Computed values

Q: What does r2SCAN+rVV10 give for Cu$_{3}$Te$_{4}$ in C2/m?
A: The ε$_{1}$ at 633 nm is -6.3 and the ε$_{2}$ at 633 nm is 12.

Task: estimate the r2SCAN meta-GGA result for MnRhPtGa in I$\bar{4}$m2.
Answer: unscreened free-carrier plasma energy ħω_p 3.39 eV, lowest of the three principal unscreened plasma energies 2.88 eV, position of the lowest plasmon resonance 16.66 eV, solar absorptance of an opaque sample 42 %, daylight transmission at 10 nm thickness 16 % and hyperbolic window width 0.00 eV